Computed values

## clean Ge(001)-2×1, neutral Bi atom on Ge's site, 1.28 nm² cell
r²SCAN+rVV10 results
remark: includes a rearrangement of the surface
average distance from the bismuth atom in the uppermost atomic layer to the host atoms bonded to it: 2.80 Å

## adsorbate-free GaP(110), reaction Bi (adatom) + P (top layer) → Bi (top layer) + P (adatom) (incorporation of an adatom), 1.25 nm² cell
r²SCAN+rVV10 results
bond length averaged over the Bi adatom's bonds to the host lattice: 2.88 Å
⟨r⟩ of the Bi–host bonds with Bi embedded in the topmost layer: 2.82 Å